Computed values

Task: estimate the BEEF-vdW result for ZrMo2Se4Te2 [Cm] (remark: doubtful: it includes the strain energy of another functional's geometry).
Answer: formation energy -0.61 eV per atom

Task: estimate the DFT-r2SCAN result for chromous oxide [P42/mmc] (in the CuO lattice).
Answer: magnetic moment 1.68 μB per atom

Task: estimate the DFT-PBEsol result for CsZnP [P-6m2].
Answer: formation energy -0.41 eV per atom

Task: estimate the rev-vdW-DF2 result for TaSn3S6Se2 [Pm].
Answer: calculated band gap 0.00 eV

Task: estimate the DFT-HSE06 result for cubic perovskite barium titanium oxide.
Answer: calculated smallest direct gap 3.287 eV
Experimentally, it has a band gap of 3.41 eV (thermal gap from high-temperature equilibrium conductivity (above 600 C), conductivity minimum vs PO2).

Q: What does DFT-r2SCAN give for ZnMn2GeO6 [R3]?
A: The density is 5.689 g/cm³, the mean distance to the nearest neighbour is 1.913 Å, the lattice constant a is 4.987 Å, the lattice constant c is 13.98 Å and the mean distance from the Zn site to its 6 nearest neighbours is 2.158 Å.

Task: estimate the N12 result for Mg4SSe2Te [Ama2].
Answer: extinction coefficient at 193 nm 1.911 and long-wavelength refractive index (mean over directions) 2.177

Task: estimate the MVS result for Na3Ba3Sb2Bi [P-62m] (shear strain of +2.4% between the [11-20] and [0001] directions).
Answer: hole mass (harmonic mean over directions) 0.348 m_e

Task: estimate the OFR2 result for TiFeSi2 [Fm-3m] (on the lattice of MnFeSi2).
Answer: density of states within about 0.2 eV of the Fermi level 0.694 states/eV per atom, mean Fermi velocity 3.092 10⁵ m/s, spin polarisation near the Fermi level 65.44 % and largest spin moment on one atom 1.140 μB

Task: estimate the PBEsol+D3(BJ) result for Mg2Pb2SSe3 [P3m1].
Answer: hole mass (harmonic mean over directions) 0.976 m_e

Task: estimate the DFT-PBEsol result for Fe7Ni [Pmmm] (biaxial ε∥ = -1%, (100) plane).
Answer: density of states within about 0.2 eV of the Fermi level 1.215 states/eV per atom, spin polarisation near the Fermi level -8.83 %, largest spin moment on one atom 2.528 μB, energy relative to the unstrained cell 1.432 meV/atom and mean in-plane stress, positive in tension -1.722 GPa

Q: What does r2SCAN+D3(BJ) give for Mo2ReSSe5 [Cm] (P = 8 GPa)?
A: The volume is 17.7 Å³ per atom.

Task: estimate the DFT-PBEsol result for MgLa3N [Pmmm].
Answer: density of states within about 0.2 eV of the Fermi level 1.105 states/eV per atom

Q: What does DFT-r2SCAN give for HfMoWN3 [Imm2] (P = 5 GPa)?
A: The longest distance from N to its first shell of neighbours is 2.119 Å and the change in volume is -1.748 %.

Task: estimate the MACE-MPA-0 (machine-learned potential) result for Mg3Au4Ga [P4/mmm].
Answer: lowest optical phonon at the zone centre (negative if imaginary) 27.73 cm⁻¹

Q: What does DFT-HSE06 give for TiSnPtSe6 [P312] (remark: doubtful: it includes the strain energy of another functional's geometry)?
A: The formation energy is -0.67 eV per atom.

Task: estimate the MACE-MPA-0 (machine-learned potential) result for Co4Ni2Pd3 [Immm].
Answer: shear modulus (Hill average) 78.40 GPa, Young's modulus (Hill average) 204.9 GPa, Poisson's ratio (Hill average) 0.307, longitudinal speed of sound in a polycrystal 5.363 km/s, transverse speed of sound in a polycrystal 2.831 km/s and elastic Debye temperature 404.1 K

Task: estimate the DFT-PBEsol result for Sr2AsBr [R-3m].
Answer: static dielectric constant 13.1

Task: estimate the MACE-MPA-0 (machine-learned potential) result for VRh2 [I4/mmm] (remark: without LO-TO splitting).
Answer: highest zone-center phonon 245 cm⁻¹

Task: estimate the PET-OMat-S (machine-learned potential) result for Sn2Re2S3Te5 [P3m1] (remark: doubtful: it includes the strain energy of another functional's geometry).
Answer: formation energy 0.04 eV per atom

Q: What does DFT-r2SCAN give for Mg2AgGaTe3Se [P1]?
A: The calculated band gap is 1.45 eV.

Q: What does DFT-HSE06 give for KAlSeTe [I212121]?
A: The volume is 33.0 Å³ per atom.

Q: What does DFT-HSE06 give for GaAl3N3As [P3m1]?
A: The calculated band gap is 0.00 eV.

Q: What does DFT-PBEsol give for AgAu3Sn [C2/c]?
A: The bulk modulus is 127 GPa.